formula & system & method & TS bond length of the new H-N bond [Å] & TS bond length of the new Ta-O bond [Å] & saddle-point distance R(O···H) of the bond broken in the reaction [Å] & saddle-point distance R(Ta···N) of the bond broken in the reaction [Å] \\
\hline
α-cristobalite SiO2(101) with a single-silanol density of 4.9 nm⁻² & reaction O-Ta(NMe2)4* + H2O2 → O-Ta(NMe2)3(OOH)* + HNMe2 (co-reactant's ligand exchange; following O-H* + Ta(NMe2)5 → O-Ta(NMe2)4* + HNMe2; the grafted Ta is bonded to one O of the surface), 1.63 nm² cell & r2SCAN+rVV10 & 1.65 & 2.48 & 1.03 & 2.13 \\